r2SCAN+rVV10 gives the band of the Al-O stretch of OH bonded to Al and In (mixed with the Al-O stretch of OH bonded to Al and Zn; one mode per cell) at the reacting site after the step O-AlCl2* + H2O → O-AlCl(OH)* + HCl (earlier: AlCl3 monomer binds at O-H and loses Cl as HCl) on amorphous InGaZnO4 slab bearing 6.9 OH per square nanometer of surface (1.2 nm² cell) (remark: one small patch, and a learned potential made the glass; noisy force constants; the product may have lower forms) a Cartesian interatomic force constant along the bond of 12.2 eV/Å² and a proportion of the band due to the named motion of 45 %. r2SCAN+rVV10 predicts that polar orthorhombic (Pca21) Hf0.5Zr0.5O2 with Pr on 18.8% of the cation sites and compensating vacancies on 4.69% of the O sites (stress-free, one quasi-random Hf13Zr13Pr6O61 cell, single domain, axis 1 the long one and 3 along the polarization as counted from fluorite) (remark: not checked against measurements; the polar phase is strongly distorted) has an e33 of -0.06 C/m², an e31 of 0.53 C/m², an e32 of -0.39 C/m², an e15 of 0.28 C/m² and an e24 of 0.71 C/m². DFT-r2SCAN predicts that Au diffusing by the vacancy mechanism in trigonal Nb2N (diniobium nitride) (P-31m) (on Nb's site, paired with a vacancy of Nb, rich limits set by the pure elements or spontaneous vacancies, ignoring other compounds) (remark: this method missed its lab check; diffusion in real samples may be far faster) has a Nb-rich activation energy for diffusion via equilibrium vacancies of 5.84 eV and a N-rich activation energy for diffusion via equilibrium vacancies of 4.26 eV. r2SCAN on r2SCAN+rVV10 geometries predicts that a C atom (in C3H9Si; bonded to 3 H and Si; one of 3 alike) of reacted SiHMe3 (split into C3H10OSi (with OH from the slab, with no bond to the surface) and H (on Si)) on Si0.5Ge0.5(100) passivated with OH on the Si end and H on the Ge end of every dimer, switching sides from one dimer to the next in the row (coverage 0.82 per nm²) (remark: one random arrangement of the alloy; other products may be lower) has a ground-state Bader charge of C of -0.74 e, a C Bader charge (core-hole state, incl. hole charge) of -1.39 e, an increase in the adsorbate's Bader electron population with the core hole (an overestimate of the charge transfer) of 0.09 and a highest minus lowest initial-state C 1s core-level shift (CLS) among like atoms of 0.28 eV. rev-vdW-DF2 gives CH2OH adsorbed on Rh(111) precovered with 2.5 Me-amd per nm² (1.57 nm² cell, Me-amd: N,N'-dimethylacetamidinate) (remark: this method missed its lab check on clean surfaces; the clean surface's cell may differ in width) a ΔE_ads relative to the clean surface (positive = weaker adsorption) of 0.02 eV. dielectric-dependent range-separated hybrid r2SCAN predicts that an adatom of Al on the Se face of free-standing Janus 2H-MoSSe monolayer (remark: a charge is only barely stable) has a favoured charge state q for E_F in the middle of the gap of 1 e, a highest stable charge state of 1 e and a smallest stable q (signed) of -1 e. rev-vdW-DF2 gives atomic F on the Ti(0001) surface (1.9 F atoms/nm², most stable site) (remark: magnetic, but relaxed without spin) a F vibrational frequency (lowest of three modes, frozen lattice) of 240 cm⁻¹, a vibrational wavenumber of F in the frozen host (intermediate mode of three) of 254 cm⁻¹ and a highest of the three vibrational frequencies of F (host atoms fixed) of 342 cm⁻¹. DD-RSH-CAM gives H on As's site in Al8SbAs7 (F-43m) (an ordered alloy, on the 24g site with 4 Al neighbours at a mean 2.47 Å) a d_NN(H–Al) at q = +2 of 1.83 Å, an off-center displacement of H (charge state +2) of 1.12 Å, a d_NN(H–Al) at q = 0 of 1.88 Å, an off-center displacement of H (charge state 0) of 1.33 Å, a d_NN(H–Al) at q = -1 of 1.63 Å and an off-center displacement of H (charge state -1) of 1.20 Å. rev-vdW-DF2//r2SCAN+rVV10 gives the reaction H2O(g) → O(surface) + H2(g) on bare InP(110) following oxygen adsorption, 12.2 × 10¹⁴ cm⁻² O added (1.47 nm² cell) (remark: r2SCAN+rVV10 missed its lab check on metals; a rebuilt layer, which a real surface needn't reach) a mean energy change of the reaction on going from zero to this coverage of -0.55 eV. DFT-r2SCAN predicts that a substitutional Ir impurity at the Zr site (Ir(Zr)) in orthorhombic ZrSi2 (zirconium disilicide) (Cmcm) (remark: not checked against measurements) has a solution energy of Ir relative to bulk Ir and bulk Zr of 2.46 eV. LAK on r2SCAN geometries predicts that an O atom (bonded to 4 Zn; 3.93 Å from the defect) at interstitial H (charge +1; as a hydroxyl; nearest metals Zn at 2.4 Å, Zn at 2.4 Å, Zn at 2.6 Å, Zn at 2.6 Å and In at 2.7 Å) in amorphous indium-zinc oxide (1:5 In:Zn) (remark: such values missed their lab check; a learned potential made the glass) has a ¹⁷O QCC (C_Q) of 2.67 MHz. binary-encounter-Bethe (BEB) theory on Hartree-Fock orbitals with an ωB97M-V threshold gives gaseous GaMe(vinyl) (name: methyl(vinyl)gallium) (remark: this method missed its lab check) a maximum total electron-impact ionization cross section of 11.3 Å². RPBE on rescaled rev-vdW-DF2 geometries predicts that outward migration of nitrogen at the Ni/Si-terminated (010) surface of NiSi (axes b < a < c, 1.7 N atoms/nm², from its most stable site 2.15 to 4.3 Å deep to that up to 2.15 Å deep) (remark: not checked against measurements; run without spin, though it may be magnetic; the saddle leads to a state with a displaced host atom; not the effective barrier, as the route passes a lower minimum that would trap the atom) has a saddle-point energy relative to the initial site, ZPE not included of 0.29 eV. r2SCAN on HSE06 geometries gives Si on Ga's site next to interstitial H in zinc-blende GaAs (F-43m) (charge +1, spin 1/2, about C3v symmetry, nucleus: As with 1 H at 1.86 Å and 3 Ga at 2.43 Å, with the most spin) (remark: this charge is never the stable one; the isotropic part lacks core polarization; in a test radical the isotropic part was over 25% off the all-electron value) an isotropic hyperfine coupling to arsenic-75 of 150 MHz and a b(⁷⁵As) (anisotropic hf term, A∥ = a + 2b) of 190 MHz. harmonic transition-state theory on RPBE//rev-vdW-DF2 gives the elementary step AlH3(N(CH3)3)(ads) → AlH2(N(CH3)3)(ads) + H(ads) on Ru(0001) bearing a Cl precoverage of 5.9 nm⁻² (1.02 nm² cell) (remark: no saddle, as the path falls straight to the products; may be too fast, as any rise to the separated fragments isn't counted) a log10(k_f/s⁻¹) at 200 °C of 12.5, a log10(k_f/s⁻¹) at 300 °C of 12.4, a log10(k_f/s⁻¹) at 400 °C of 12.4 and a log10 γ (reaction probability per gas-phase collision with the surface, no blocking by the layer, 300 °C) of 0.0. DFT-HSE06 gives As on Ga's site near the interface of Al2O3 on cation-terminated In0.5Ga0.5As(001) (3.1 Å into the In0.5Ga0.5As from interface 1, the upper cation-terminated (001) face of In0.5Ga0.5As against Al2O3, at a site bonded to 4 As) (remark: one site in one model; the defect moves or rebonds away from this site; this method missed its lab check) an effective correlation energy U_eff at charge state +1 of 0.20 eV. a collision-limit estimate on ωB97M(2)//PBE0-D3(BJ) predicts that the gas-phase reaction La(OMe)3 → La(OMe)2 + OMe (remark: not checked against measurements) has a log10(k∞,max/s⁻¹) at 200 °C of -30.5, a log10(k∞,max/s⁻¹) at 300 °C of -21.9 and a log10(k∞,max/s⁻¹) at 400 °C of -15.9. RPBE predicts that Ta/Pt(100), single adatom at a close-packed step (remark: the same calculation in r2SCAN+rVV10 missed its lab check on metal adatoms; the adatom is metastable, as it's lower once it enters or rearranges the surface) has an energy change on adsorbing a free atom at the step's foot (negative if bound) of -8.963 eV. r2SCAN ΔSCF gives an O atom (neighbours Ga at 1.93 Å (which has 4 O), In at 2.20 Å (5 O), In at 2.37 Å (5 O), In at 2.42 Å (6 O); 3.18 Å from the defect) at an O vacancy (charge 0; the missing O was bonded to 2 In and 2 Ga; nearest metals Ga at 1.7 Å, In at 2.3 Å, Ga at 2.4 Å, In at 2.5 Å and Ga at 3.5 Å) in amorphous indium-gallium oxide (3:1 In:Ga) (remark: not checked against measurements; a learned potential made the glass; the structure isn't a minimum in HSE06; it may ionize in a larger cell) an O 1s core-level binding energy shift relative to the O average in the defect-free film of 0.62 eV. r2SCAN molecular dynamics predicts that a PKA on the S sublattice of WS2 (tungsten disulfide) (2H polytype, bonded to 3 W, 150-atom cell at 0 K, at r2SCAN+rVV10's lattice, kicked about 3° off [000-1], 128° from pointing at a bonded neighbour, on a line that passes 0.2 Å from the W atom 4.7 Å ahead, one trajectory after a recoil of 9.09 eV) has a number of S lattice sites left unoccupied of 1, a number of W lattice sites left unoccupied of 0.00, a number of displaced atoms remaining (interstitial, off-site or antisite) of 2, a N_repl (same-species replacements) of 0.00 and a final PKA distance d_final from its starting site of 2.2 Å. DFT-HSE06 gives a H–Ca defect pair (H(i)–Ca(Y)) in C-type yttrium oxide (in its lowest form at each charge) (remark: the supercell may bias an open shell's anisotropy; not checked against measurements) a minimum principal component of the elastic dipole tensor, charge state +1, Fermi level at the valence band maximum (positive for expansion) of 3.8 eV, a second-largest principal value of the elastic dipole tensor P_ij at q = +1 with the Fermi level at the valence band edge (positive sign for expansion) of 4.1 eV and a maximum eigenvalue of the elastic dipole tensor P_ij for q = +1 and E_F = E_VBM (positive = expansive) of 9.5 eV. transition-state theory on RPBE with r2SCAN+rVV10's prefactor gives a single Cu adatom on Ta(110) with Sb in a quarter of its top layer (remark: not checked against measurements; the adatom is metastable, as it's lower once it enters or rearranges the surface; probably depends on the cell's size; the added element's arrangement is assumed; the prefactor is assumed, and may be tenfold off) a rate per path of the adatom exchange mechanism with a surface-layer atom at 25 °C of 11 s⁻¹, a rate per path of the adatom exchange mechanism with a surface-layer atom at 100 °C of 2000 s⁻¹, a rate per path of the adatom exchange mechanism with a surface-layer atom at 250 °C of 770000 s⁻¹ and a rate per path of the adatom exchange mechanism with a surface-layer atom at 400 °C of 2.1e+07 s⁻¹. DFT-HSE06 gives Ti on Hf's site next to Zr on Hf's site in HfO2 (Pca21) (charge -1, spin 1/2, about C1 symmetry, nucleus: O with 3 Hf at 2.09 to 2.20 Å and 1 Ti at 2.18 Å, 2.18 Å from the atom with the most spin) (remark: the electron may be partly the host's own) a principal component of A(¹⁷O) with the smallest absolute value of -2.27 MHz, a principal component of A(¹⁷O) with the second-largest magnitude of 3.42 MHz, a ¹⁷O principal hyperfine coupling constant (largest in magnitude) of 4.31 MHz and a core spin-polarisation contribution to A_iso(¹⁷O) of 0.30 MHz. DFT-r2SCAN gives a Co–Zn defect pair (Co(i)–Zn(Si)) in diamond cubic silicon (net spin 1 μB at charge 0 and 2 μB at charge -1) (remark: the spin is unsure; from an extrapolated curve; such barriers missed their lab check, and real ones can be far lower) a classical electron capture barrier at charge 0 from the configuration coordinate diagram of 0.51 eV.